DFT results

Task: estimate the GGA-PBEsol result for the barium zirconium titanium oxide Ba2ZrTiO6 (space group P4/mmm, No. 123) (2 GPa) (remark: doubtful).
Answer: hole effective mass (harmonic mean over directions) 1.209 mₑ

Task: estimate the GGA-PBEsol result for ordered Sc0.5In0.5N (space group P4/mmm, No. 123) (remark: doubtful).
Answer: hole effective mass (harmonic mean over directions) 0.524 mₑ

Q: What does GGA-PBEsol give for the bismuth gallium oxide BiGaO3 (space group R-3c, No. 167)?
A: The hole effective mass (harmonic mean over directions) is 0.931 mₑ and the structural energy difference relative to the Pm-3m form is -111.7 meV atom⁻¹.

Q: What does PW91 give for a sheet of GeBi2Te4 (in-plane uniaxial ε = -0.8%, ⊥ shortest lattice translation) (remark: doubtful: the k-points may have missed a band edge, or a crossing of bands)?
A: The hole effective mass (harmonic mean over directions) is 0.475 mₑ.

Task: estimate the GGA-PBEsol result for Cd3Zn2S3Se2 (space group R3m, No. 160) (ε_[1-100] = -4.5%, uniaxial).
Answer: hole effective mass (harmonic mean over directions) 0.242 mₑ, E_strained − E_unstrained 9.063 meV atom⁻¹ and uniaxial stress (+ tensile, − compressive) -2.466 GPa

Task: estimate the r2SCAN+rVV10 result for Ga2CS (space group R3m, No. 160).
Answer: hole effective mass (harmonic mean over directions) 0.310 mₑ

Task: estimate the r²SCAN result for In2Al3NAs4 (space group Cm) (remark: doubtful: the gap is so narrow that the bands may be inverted).
Answer: hole effective mass (harmonic mean over directions) 0.393 mₑ

Q: What does r²SCAN give for KO (space group P-62m) (remark: doubtful)?
A: The hole effective mass (harmonic mean over directions) is 6.127 mₑ.

Q: What does rSCAN give for InAl2BN4 (space group Pm)?
A: The hole effective mass (harmonic mean over directions) is 0.691 mₑ.

Q: What does GGA-PBEsol give for Mg4Zn3O7 (space group R-3m) (-1.5% uniaxial strain along [1-100])?
A: The hole effective mass (harmonic mean over directions) is 1.218 mₑ, the E_strained − E_unstrained is 1.874 meV atom⁻¹ and the uniaxial stress (+ tensile, − compressive) is -4.012 GPa.

Q: What does GGA-PBEsol give for the lanthanum yttrium oxide La5YO9 (space group R3, No. 146) (+3.6% equibiaxial strain in (0001), other strain components zero)?
A: The hole effective mass (harmonic mean over directions) is 2.165 mₑ.

Task: estimate the PBE+D3(BJ) result for W3MoS6Te2 (space group Pm, No. 6) (+1.5% equibiaxial strain in (001), other strain components zero).
Answer: hole effective mass (harmonic mean over directions) 0.774 mₑ, E_strained − E_unstrained 6.207 meV atom⁻¹ and half-trace of the in-plane stress tensor (compression negative) 3.485 GPa

Task: estimate the r²SCAN result for ordered Ge0.5Si0.5O2 (space group Fmmm, No. 69) (8 GPa) (remark: doubtful).
Answer: hole effective mass (harmonic mean over directions) 1.696 mₑ

Q: What does GGA-PBEsol give for the barium lanthanum niobium oxide Ba2LaNbO6 (space group C2/m, No. 12) (remark: doubtful)?
A: The hole effective mass (harmonic mean over directions) is 1.516 mₑ.

Q: What does PBEsol+U give for ZnGeTi2O6 (space group R3)?
A: The hole effective mass (harmonic mean over directions) is 3.784 mₑ.

Q: What does GGA-PBE give for ZnTlGaO4 (space group R3m) (-2% uniaxial strain along [11-20]) (remark: doubtful)?
A: The hole effective mass (harmonic mean over directions) is 0.537 mₑ.

Q: What does GGA-PBEsol give for orthorhombic tin(II) selenide (space group Pnma, No. 62)?
A: The hole effective mass (harmonic mean over directions) is 0.247 mₑ.
Experiment gives it a hole mass of 0.15 m_e (orthorhombic, density-of-states).

Q: What does GLLB-SC give for ordered In0.25Ga0.75N (space group Cm, No. 8)?
A: The hole effective mass (harmonic mean over directions) is 0.393 mₑ.

Q: What does rSCAN give for 4H-elemental silicon (+1% (11-20) biaxial strain)?
A: The hole effective mass (harmonic mean over directions) is 0.263 mₑ.
In the lab, unstrained Si (phase not stated) shows a hole mass of 0.16 m_e (smallest effective mass).

Task: estimate the GFN1-xTB (tight binding) result for ordered Si2.5Ge0.5N4 (space group Pm, No. 6) (-1.5% (001) biaxial strain).
Answer: hole effective mass (harmonic mean over directions) 1.901 mₑ, E_strained − E_unstrained 5.306 meV atom⁻¹ and half-trace of the in-plane stress tensor (compression negative) -4.957 GPa

Q: What does GGA-PBEsol give for InGa2AlO6 (space group Cm) (+2% uniaxial strain along [010]) (remark: doubtful)?
A: The hole effective mass (harmonic mean over directions) is 2.878 mₑ.

Q: What does r²SCAN give for the lithium bismuth selenide LiBiSe2 (space group R-3m, No. 166)?
A: The hole effective mass (harmonic mean over directions) is 1.112 mₑ and the melting point is 1069 K.

Task: estimate the GGA-PBEsol result for calcite-type indium(III) borate (space group R-3c, No. 167) (-3% (10-10) biaxial strain).
Answer: hole effective mass (harmonic mean over directions) 1.381 mₑ, E_strained − E_unstrained 16.13 meV atom⁻¹ and half-trace of the in-plane stress tensor (compression negative) -8.063 GPa

Q: What does r²SCAN give for ordered Sn0.5Ge0.5N (space group Ima2, No. 46) (+1% (001) biaxial strain)?
A: The hole effective mass (harmonic mean over directions) is 0.535 mₑ.

Q: What does GGA-PBEsol give for Na5Cl4Br (space group R-3m) (+2.4% biaxial strain in the (0001) plane, other dimensions held)?
A: The hole effective mass (harmonic mean over directions) is 1.281 mₑ, the E_strained − E_unstrained is 3.256 meV atom⁻¹ and the half-trace of the in-plane stress tensor (compression negative) is 1.257 GPa.

Q: What does GGA-PBE give for ordered Cd0.2Zn0.8Se (space group I-4m2, No. 119)?
A: The hole effective mass (harmonic mean over directions) is 0.202 mₑ.

Task: estimate the GGA-PBEsol result for the titanium ruthenium telluride TiRuTe (space group F-43m, No. 216) (at the lattice parameters of TiFeTe) (remark: doubtful).
Answer: hole effective mass (harmonic mean over directions) 0.626 mₑ

Q: What does GGA-PBE give for Zn2SnGeO6 (space group R3, No. 146) (+2.25% equibiaxial strain in (0001), other strain components zero)?
A: The hole effective mass (harmonic mean over directions) is 2.862 mₑ, the E_strained − E_unstrained is 12.80 meV atom⁻¹ and the half-trace of the in-plane stress tensor (compression negative) is 8.083 GPa.

Task: estimate the GGA-PBEsol result for Ga3P2As (space group Cc, No. 9).
Answer: hole effective mass (harmonic mean over directions) 0.169 mₑ

Q: What does LDA give for ordered NaBr0.75Cl0.25 (space group Pm-3m, No. 221) (+1% (001) biaxial strain)?
A: The hole effective mass (harmonic mean over directions) is 0.921 mₑ, the E_strained − E_unstrained is 0.810 meV atom⁻¹ and the half-trace of the in-plane stress tensor (compression negative) is 0.625 GPa.

Q: What does LDA give for YScSi2O7 (space group C2) (-1.5% biaxial strain in the (001) plane)?
A: The hole effective mass (harmonic mean over directions) is 2.501 mₑ.

Task: estimate the GGA-PBEsol result for AlNbO4 (aluminum orthoniobate) (space group P-4m2, No. 115) (remark: doubtful).
Answer: hole effective mass (harmonic mean over directions) 1.034 mₑ